At the DFT (r2SCAN) level, Be on Zn's site in wurtzite ZnO (P63mc) (neutral) shows an on-site force constant of Be along the softest direction of 10.6 eV/Å², a Be self-force constant in the principal direction of intermediate stiffness of 10.6 eV/Å² and an on-site spring constant k_max of beryllium in the direction of greatest stiffness of 11.1 eV/Å². At the r2SCAN on r2SCAN+rVV10 geometries level, one Ar atom in ZrO2 in non-crystalline form (most stable location in one simulation box, center-to-nearest-atom distance in undisturbed glass: 2.24 Å, shortest contact: Ar···O 2.59 Å) (remark: not checked against measurements; a learned potential made the glass) shows an E(host + dissolved gas) − E(host) − E(free gas) of 1.49 eV. At the DFT (r2SCAN) level, an In atom (bonded to 4 O; 3.65 Å from the defect) at an O vacancy (charge +2; the missing O was bonded to 1 Ga and 3 Zn; nearest metals Ga at 1.8 Å, Zn at 2.0 Å, Zn at 2.2 Å, Zn at 2.7 Å and In at 3.6 Å) in amorphous oxide with a metal composition of In:Ga:Zn = 2:1:2 (remark: not checked against measurements; a learned potential made the glass; without the cell's charged background, about 0.2 eV higher per unit of positive charge; with the core hole its sign may differ) shows an In 1s binding energy shift in the initial-state approximation, relative to the In mean in the pristine film of 0.37 eV and an initial-state In 1s core-level binding energy shift relative to the same atom in the defect-free structure of 0.29 eV. At the HISS level, O interstitial in 3:2:1 (In:Ga:Zn) amorphous In-Ga-Zn oxide (at a site where it rests at charge 0 as a peroxide ion, with O bonded to Ga at 1.94 Å, Ga at 2.00 Å, and O bonded to Zn at 1.97 Å, Zn at 2.35 Å) (remark: a learned potential made the glass; not checked against measurements, and a related check on crystals missed; one site in one model) shows a (2-/0) CTL below the CBM of 1.25 eV and a (2-/0) CTL above the VBM of 2.20 eV. At the r2SCAN+rVV10 level, monoclinic (P21/c) ZrO2 with Al on 6.25% of the cation sites, Ga on 6.25% of the cation sites and compensating vacancies on 3.12% of the O sites (stress-free, one quasi-random Zr28Al2Ga2O62 cell) shows a CN_eff(O) of 3.2 and a mean interatomic distance from O to its bonded neighbors of 2.101 Å. According to ωB97M(2)//PBE0-D3(BJ), the gas-phase reaction Li(dmamp) → Li + dmamp (dmamp: 1-dimethylamino-2-methyl-2-propoxo) (remark: not checked against measurements) has a bond dissociation enthalpy at 298 K of 412.3 kJ/mol. According to hybrid DFT (HSE06), Ta on Ge's site in zinc-blende GeSi (F-43m) has a minimum Ta–Si interatomic distance in charge state +1 of 2.46 Å, an off-centre displacement of the Ta atom at charge +1 of 0.81 Å, a minimum Ta–Si interatomic distance in charge state 0 of 2.47 Å, an off-centre displacement of the Ta atom at charge 0 of 0.18 Å, a minimum Ta–Si interatomic distance in charge state -1 of 2.45 Å and an off-centre displacement of the Ta atom at charge -1 of 0.07 Å. According to r2SCAN+rVV10, the Mo(C6H6)2 adsorption complex on OH-covered amorphous HfO2, with 6.7 OH groups/nm² (molecular adsorbate, areal density 0.84 nm⁻²) (remark: one small patch, and a learned potential made the glass) has a nearest nonbonded approach of adsorbate H to surface Hf of 2.89 Å and a largest change in Mo–C bond distance upon adsorption of 0.031 Å. At the DFT (r2SCAN) level, the H-As pair (H_i–As_N) in gallium nitride (charge -1, Cs symmetry, local vibrational mode: the 2nd highest of 3) shows a mode kinetic energy fraction on the defect H of 0.95 and an angle of the mode eigenvector to the crystallographic c axis at the defect's hydrogen atom of 89 deg. At the ωB97M(2)//PBE0-D3(BJ) level, the gas-phase reaction TaO(NH2)3 → TaO(NH2)2 + NH2 (remark: not checked against measurements; a structure keeps a stray imaginary mode) shows a bond dissociation enthalpy at 298 K of 430.9 kJ/mol. According to r2SCAN+rVV10, ZB GaN containing 4.17% zinc and 4.17% hafnium (cation basis) (0 GPa, Ga44Zn2Hf2N48 quasirandom supercell, single configuration) (remark: not checked against measurements) has an energy difference from the wurtzite phase, E − E_wurtzite of 24.8 meV per formula unit. According to PBEsol with a finer k-mesh on r2SCAN+rVV10 geometries, a short-circuited TiB2(0001)/Hf0.5Zr0.5O2(001)/TiB2(0001) capacitor with a polar Pca2_1 film and B-terminated electrodes (ferroelectric: ordered alloy, 8 cation layers, single domain, electrodes: AlB2-type TiB2 strained to the ferroelectric, interfaces: abrupt, polarization reference: cubic fluorite) (remark: the same calculation in r2SCAN+rVV10 missed its lab check; includes any change in the interface's bonding) has a change in electron Schottky barrier height on polarization reversal (P away from minus toward the electrode) of -0.60 eV.